DFT results

## silicon (100)-(2×1) surface passivated with one OH and one H per dimer, OH groups in a line on one side of the dimer row, reaction O-H* + MoO2Cl2 → O-MoO2Cl* + HCl (first ligand exchange), surface cell area 1.18 nm²
transition-state theory on rev-vdW-DF2//r²SCAN+rVV10 results
remark: r2SCAN+rVV10 missed its lab check on barriers
log10 of the rate constant of crossing the barrier in s⁻¹ (from the adsorbed state, 300 °C): 7.9
log10 of the rate constant of crossing the barrier in s⁻¹ (from the adsorbed state, 400 °C): 8.6

## α-cristobalite SiO₂(101) with 4.9 single Si-OH groups per nm², reaction O-Zr(C5H5)(NMe2)2* → O-Zr(C5H5)(NMeCH2)* + HNMe2 (hydrogen transfer between ligands; following O-H* + ZrCp(NMe2)3 → O-Zr(C5H5)(NMe2)2* + HNMe2; the grafted Zr is bonded to one O of the surface), surface cell area 1.63 nm²
transition-state theory on r²SCAN+rVV10 results
remark: not checked against measurements
log10 of the rate constant of crossing the barrier in s⁻¹ (100 °C): -5.5
log10 of the rate constant of crossing the barrier in s⁻¹ (200 °C): -1.6
log10 of the rate constant of crossing the barrier in s⁻¹ (300 °C): 1.0
log10 of the rate constant of crossing the barrier in s⁻¹ (400 °C): 2.8

## Si0.5Ge0.5(100), with OH on each dimer's Si and H on its Ge, on alternate sides of the row, etch step (*Ge)(*GeH)(*Si)Si(OH) + H2O(g) + H2O(g) → (*GeH)(*Si)Si(OH)2 + *GeH + H2O(g) (H2O breaking the Si-Ge back bond, with a second H2O as the proton's relay), at the Si that starts bonded to O at 1.66, Si at 2.36, Ge at 2.39 and Ge at 2.47 Å, whose 2.39 Å bond breaks, 1.22 nm² cell
transition-state theory on r²SCAN+rVV10 results
remark: this method missed its lab check on barriers; a higher saddle may lie on the way; a lower path may exist; one random arrangement of the alloy
log10 of the rate constant of crossing the barrier in s⁻¹ (from the adsorbed state, 25 °C): -15.0
log10 of the rate constant of crossing the barrier in s⁻¹ (from the adsorbed state, 250 °C): -3.9
log10 of the rate constant of crossing the barrier in s⁻¹ (from the adsorbed state, 600 °C): 2.0